Simulation summary

crystal & symmetry & case & functional & remark & net unpaired spin on all cobalt atoms combined [electrons] & net unpaired spin on all oxygen atoms combined [electrons] & net unpaired spin on all zirconium atoms combined [electrons] \\
\hline
monoclinic ZrO₂ & No. 14 & Co-on-Zr substitution (CoZr), defect charge +2, electron spin 5/2, point symmetry ~C1 & HSE06 & a lower, rearranged state exists; the ground state is unsure & 2.57 & 2.48 & -0.04 \\